DFT results

crystal, space group, system, method, remark, ΔE_sub [eV]
Nb2Ru2Au, P4/mbm, "Cu substituting for Au, 1 in 6", mBEEF, doubtful: it includes the strain energy of another functional's geometry, 0.86
trigonal Mo2V2STe7, "P3m1, no. 156", "Ta_V (6-fold site), 1 in 6", BEEF-vdW, doubtful: it includes the strain energy of another functional's geometry, 0.08
Mg2TiGa, P4/mmm, "Ta substituting for Ti, 1 in 8", r2SCAN meta-GGA, -, 0.79
monoclinic Cu2Al2S3Se, "C2, no. 5", "Pb_Al, 1 in 8", r2SCAN+SOC, -, 3.16
VPd4Ni3Ge4, P-4m2, "Al substituting for Ni (site 3 of 3), 1 in 12", r2SCAN meta-GGA, -, 1.13
monoclinic Mg3Pt4Zn, "C2/m, no. 12", "Hg_Zn, 1 in 4", r2SCAN+SOC, -, 1.17
monoclinic HfCl2Br2, "P2/c, no. 13", "Te_Br, 1 in 12", r2SCAN+D3(BJ), -, 2.85
PbSnSe2, P-1, "P substituting for Se (next to 2 Pb and 4 Sn), 1 in 12", WC, doubtful: it includes the strain energy of another functional's geometry, 1.29
monoclinic Pb4SeTe3, "Pm, no. 6", "Sn_Pb (site 3 of 4), 1 in 16", HSE06 hybrid DFT, -, 0.42
cubic BaSnO3, -, "Lu_Sn, 1 in 8", r2SCAN+rVV10, -, -3.08
monoclinic Co2Pd3Ni, "Cm, no. 8", "Zn_Ni, 1 in 6", r2SCAN meta-GGA, "doubtful: the cells may differ in a second way, such as a distortion that only some of them made, so their differences needn't come from the stated change", -0.80
tetragonal AuCuIn, "I4mm, no. 107", "Ni_Cu, 1 in 9", vdW-DF-cx, doubtful: it includes the strain energy of another functional's geometry, -0.01